DFT results

α-cristobalite SiO2(101) with 4.9 single silanols per nm², band of the Si-O stretch of OH bonded to Si (mixed with the motion of the slab's own bonds; bend of OH bonded to Si; the higher in wavenumber of 2 such; one mode per cell), 1.6 nm² cell
functional: r²SCAN+rVV10
remark: such values missed their lab check in r2SCAN+rVV10
harmonic wavenumber: 953 cm-1

the first transition state in the aqueous oxidation of the Si-Si bond of Si(OH)F-Si on an edge of a ten-atom cage cut from silicon and capped with H, as on a (100) face (a cluster model of silicon) by peracetic acid, 3 further explicit waters, etchant at 1 mol/L, multistep oxidation; at this point: Si-O forms and H transfer
functional: ωB97M-V/SMD//B3LYP-D4
Si-Si Wiberg bond order (bond to the leaving group): 0.90
intrinsic atomic orbital charge on the central Si: 1.15 e
intrinsic atomic orbital charge on the leaving Si: -0.03 e
Si-O Wiberg bond order (forming bond): 0.24

polar orthorhombic HfO2 with Zr substituting for 75% of the cations, fully relaxed, one Zr24Hf8O64 SQS, uniform shift-across (SA) switching path through Pbcm, O passing through the cation planes
functional: r²SCAN+rVV10
remark: this method missed its lab check; real films switch at far lower fields
intrinsic coercive field from the path's steepest slope (forward): 14.6 MV/cm
intrinsic coercive field from the path's steepest slope (backward): 14.6 MV/cm

clean (111) surface of iridium, Cl atom (bonded to Al, and to Ir of the surface; one of 2 alike) of intact adsorbed AlCl3, areal coverage of 0.98 per square nanometer
functional: PBEsol ΔSCF on r²SCAN+rVV10 geometries
remark: not checked against measurements
core-level Cl 2p3/2 binding-energy shift (relative to Cl bonded to Al in gaseous AlCl3, after adding the adsorbate-free surface's work function): -2.30 eV

gaseous AsMe2(SMe), name: (methanethiolato)dimethylarsine
functional: ωB97M-V//ωB97X-D3(BJ)
remark: not checked against measurements
vertical ionization energy: 8.45 eV
adiabatic ionization energy: 7.93 eV

an antiparallel bilayer of ZrSe2 sliding from AbC AcB to AbC BaC stacking, under a vertical pressure of 1 GPa, sites lettered from the bottom, anions in capitals
functional: rev-vdW-DF2
remark: not checked against measurements; sensitive to the choice of valence shells
energy of a shear domain wall (Frenkel-Kontorova model): 0.746 eV/nm
energy of a tensile domain wall (Frenkel-Kontorova model): 1.170 eV/nm
width of a tensile domain wall (Frenkel-Kontorova model): 5.65 nm

amorphous In-Ga-Zn-O (In:Ga:Zn = 5:1:3), O atom (bonded to 4 In; 2.93 Å from the defect) at an O vacancy (charge 0; the missing O was bonded to 2 In, 1 Ga and 1 Zn; nearest metals Ga at 1.7 Å, Zn at 1.7 Å, In at 2.5 Å, In at 3.0 Å and Ga at 3.5 Å)
functional: LAK on r²SCAN geometries
remark: such values missed their lab check; a learned potential made the glass
quadrupole coupling C_Q of ¹⁷O: 1.80 MHz

gaseous Ru(CO)3(PMe3), name: tricarbonyl(trimethylphosphine)ruthenium
functional: ωB97X-D3(BJ)
Hirshfeld charge on the Ru atom: 0.08 e
least positive Hirshfeld charge on one carbonyl ligand: -0.15 e
most positive Hirshfeld charge on one carbonyl ligand: -0.05 e
Hirshfeld charge on the trimethylphosphine ligand: 0.28 e

monoclinic HfO2, oxygen vacancy (VO), charge +1, spin 1/2, on the O site with 3 Hf at a mean 2.08 Å, about C1 symmetry, nucleus: O with 3 Hf at 2.05 to 2.11 Å, 3.65 Å from the atom with the most spin
functional: r²SCAN on HSE06 geometries
remark: in a test radical the isotropic part was over 25% off the all-electron value
isotropic ¹⁷O hyperfine coupling a: -12.0 MHz
axial ¹⁷O hyperfine coupling b (A∥ = a + 2b): -3.36 MHz

rock salt MgO, interstitial hydrogen next to interstitial hydrogen (H_i–H_i), charge 0, C3v symmetry, local vibrational mode: the highest of 4, mainly a stretch of H-H
functional: HSE06 at r²SCAN's lattice
remark: the structure may be metastable in r2SCAN; the structure changed as it relaxed; rough, as the stretch pulls hard on its neighbours
harmonic wavenumber (78-site cell, one k-point): 3439 cm-1

neutral Cr atom interacting with a neutral Mn atom in vacuum, lowest-energy state found, with respect to the isolated atoms
functional: scalar-relativistic ωB97M-V
remark: not checked against measurements
interaction energy (1.8 Å apart): 1.497 eV
interaction energy (2 Å apart): 0.520 eV
interaction energy (2.2 Å apart): -0.034 eV

gas-phase reaction BiH2(OMe) → BiH2 + OMe
functional: a collision-limit estimate on CCSD(T)//PBE0-D3(BJ)
remark: not checked against measurements
log10 of an upper bound on the high-pressure rate constant in s⁻¹ (200 °C): -7.7
log10 of an upper bound on the high-pressure rate constant in s⁻¹ (300 °C): -3.2
log10 of an upper bound on the high-pressure rate constant in s⁻¹ (400 °C): -0.1